DFT results

Q: What does r2SCAN give for Hf2MoSb (hafnium molybdenum antimonide) in P4/mmm?
A: The formation energy from the elements is -0.34 eV atom⁻¹.

Q: What does GW (G₀W₀@r2SCAN) give for Ba2InAlO5 (barium indium aluminum oxide) in P63/mmc?
A: The theoretical direct band gap is 3.94 eV, the quasiparticle weight at the valence band maximum is 0.77, the QP weight at the CBM is 0.86, the theoretical Eg^SOC is 3.92 eV and the theoretical minimum direct band gap with spin-orbit coupling is 3.92 eV.

Task: estimate the r2SCAN result for the Ba-Sr-Pt compound Ba4SrPt in Cmcm.
Answer: magnetization 0.008 T and spin polarization ratio at the Fermi level 2 %

Q: What does r2SCAN give for LaNiRhSb2 (lanthanum nickel rhodium antimonide) in P4/nmm?
A: The theoretical Eg^SOC is 0.00 eV.